Computed values

O-site F in amorphous In-Zn mixed oxide ([In]:[Zn] = 5:1)
functional: DD-PBE0
remark: a learned potential made the glass; not checked against measurements; a lower hop is often missed; one hop doesn't show how mobile it is; the sites that gave a value needn't be typical
standard deviation over sites of the lowest single-hop barrier (charge +1, F moves to another place): 0.52 eV

F interstitial in amorphous In-Ga-Zn-O (In:Ga:Zn = 2:1:2)
functional: r2SCAN
remark: a learned potential made the glass; not checked against measurements; a lower hop is often missed; one hop doesn't show how mobile it is
standard deviation over sites of the lowest single-hop barrier (charge -1, F moves to another place): 0.38 eV

interstitial oxygen in amorphous InGaZnO4 quenched at 270 K/ps
functional: HSE06 (relaxed in HSE06)
remark: a learned potential made the glass; not checked against measurements; it may sooner change its charge at some sites; a lower hop is often missed
standard deviation over sites of the lowest single-hop barrier (charge -2, the spare oxide ion moves on): 0.30 eV

Cl_i in a-Ga-Zn-O (Ga:Zn = 1:2)
functional: HISS
remark: a learned potential made the glass; not checked against measurements; a lower hop is often missed; one hop doesn't show how mobile it is
standard deviation over sites of the lowest single-hop barrier (charge -1, Cl moves to another place): 0.46 eV

interstitial H in amorphous In-Ga-Sn-Zn oxide (In:Ga:Sn:Zn = 2:1:1:2)
functional: HSE06 (relaxed in HSE06)
remark: a learned potential made the glass; not checked against measurements
standard deviation over sites of the lowest single-hop barrier (charge +1, the proton moves to another O): 0.26 eV

O interstitial in amorphous In-Ga-Zn-O (In:Ga:Zn = 1:3:6)
functional: HSE06
remark: a learned potential made the glass; not checked against measurements; it may sooner change its charge at some sites; a lower hop is often missed
standard deviation over sites of the lowest single-hop barrier (charge -2, the spare oxide ion moves on): 0.35 eV

an O vacancy holding one H in amorphous In-Ta oxide (In:Ta = 5:1)
functional: HSE06
remark: a learned potential made the glass; not checked against measurements; in r2SCAN it would probably ionise first at some sites
standard deviation over sites of the lowest single-hop barrier (charge +1, H moves among the metals): 0.54 eV
standard deviation over sites of the lowest single-hop barrier (charge +1, from H on metal to a hydroxyl): 0.25 eV

H interstitial in amorphous SnO2
functional: r2SCAN
remark: a learned potential made the glass; not checked against measurements; only 6 of 18 sites gave a value; in r2SCAN it would probably ionise first at some sites
standard deviation over sites of the lowest single-hop barrier (charge -1, H moves among the metals): 0.77 eV

H_i in a-In-W-O (In:W = 5:1)
functional: r2SCAN
remark: a learned potential made the glass; not checked against measurements
standard deviation over sites of the lowest single-hop barrier (charge +1, the proton moves to another O): 0.33 eV

H-occupied O vacancy in amorphous In-W oxide with In:W = 14:1
functional: HSE06 (relaxed in HSE06)
remark: a learned potential made the glass; not checked against measurements; only 6 of 12 sites gave a value; in r2SCAN it would probably ionise first at most sites
standard deviation over sites of the lowest single-hop barrier (charge +1, from H on metal to a hydroxyl): 0.15 eV

H-occupied O vacancy in amorphous In-Sc oxide with In:Sc = 5:1
functional: HISS
remark: a learned potential made the glass; not checked against measurements; in r2SCAN it would probably ionise first at some sites
standard deviation over sites of the lowest single-hop barrier (charge +1, from H on metal to a hydroxyl): 0.30 eV

an O vacancy in amorphous In-Nb oxide (In:Nb = 5:1)
functional: HISS
remark: a learned potential made the glass; not checked against measurements; only 5 of 12 sites gave a value; in r2SCAN it would probably ionise first at most sites; a larger cell would probably lower r2SCAN's barrier at most sites
standard deviation over sites of the lowest single-hop barrier (charge 0, the vacancy moves): 0.34 eV